formula & system & method & remark & result \\
\hline
amorphous InGaO_x (In/Ga = 1/1) & defect-free & r²SCAN ΔSCF & such values missed their lab check; a learned potential made the glass & change in the mean binding-energy difference O 1s minus Ga 2p relative to crystalline β-Ga$_{2}$O$_{3}$, mean over 8 quenched samples -0.31 eV; ΔΔE_B(O 1s − Ga 2p), site mean, relative to crystalline β-Ga$_{2}$O$_{3}$, minimum of 8 quenched samples -0.45 eV; Δ(mean ΔBE O 1s − Ga 2p) vs crystalline β-Ga$_{2}$O$_{3}$, highest among 8 quenched samples -0.18 eV; 1-sigma scatter of the change in the average XPS binding energy difference O 1s − Ga 2p (8 quenched samples) 0.09 eV; Δ⟨BE(O 1s) − BE(In 3d)⟩ vs crystalline In$_{2}$O$_{3}$, mean of 8 quenched samples 0.09 eV; minimum over 8 quenched samples of the change in the average O 1s minus In 3d binding-energy separation relative to crystalline In$_{2}$O$_{3}$ 0.01 eV \\
amorphous In-Ga-Zn oxide (In:Ga:Zn = 1:2:1) & defect-free & LAK ΔSCF on r²SCAN geometries & such values missed their lab check; a learned potential made the glass & change in the mean binding-energy difference O 1s minus Ga 2p relative to crystalline β-Ga$_{2}$O$_{3}$, mean over 8 quenched samples -0.22 eV; ΔΔE_B(O 1s − Ga 2p), site mean, relative to crystalline β-Ga$_{2}$O$_{3}$, minimum of 8 quenched samples -0.27 eV; Δ(mean ΔBE O 1s − Ga 2p) vs crystalline β-Ga$_{2}$O$_{3}$, highest among 8 quenched samples -0.16 eV; 1-sigma scatter of the change in the average XPS binding energy difference O 1s − Ga 2p (8 quenched samples) 0.04 eV; Δ⟨BE(O 1s) − BE(In 3d)⟩ vs crystalline In$_{2}$O$_{3}$, mean of 8 quenched samples 0.20 eV; minimum over 8 quenched samples of the change in the average O 1s minus In 3d binding-energy separation relative to crystalline In$_{2}$O$_{3}$ 0.07 eV \\
amorphous In-Ga-Zn oxide (In:Ga:Zn = 5:1:3) & defect-free & LAK ΔSCF on r²SCAN geometries & such values missed their lab check; a learned potential made the glass & change in the mean binding-energy difference O 1s minus Ga 2p relative to crystalline β-Ga$_{2}$O$_{3}$, mean over 6 quenched samples -0.38 eV; ΔΔE_B(O 1s − Ga 2p), site mean, relative to crystalline β-Ga$_{2}$O$_{3}$, minimum of 6 quenched samples -0.57 eV; Δ(mean ΔBE O 1s − Ga 2p) vs crystalline β-Ga$_{2}$O$_{3}$, highest among 6 quenched samples -0.25 eV; 1-sigma scatter of the change in the average XPS binding energy difference O 1s − Ga 2p (6 quenched samples) 0.11 eV; Δ⟨BE(O 1s) − BE(In 3d)⟩ vs crystalline In$_{2}$O$_{3}$, mean of 6 quenched samples 0.00 eV; minimum over 6 quenched samples of the change in the average O 1s minus In 3d binding-energy separation relative to crystalline In$_{2}$O$_{3}$ -0.05 eV \\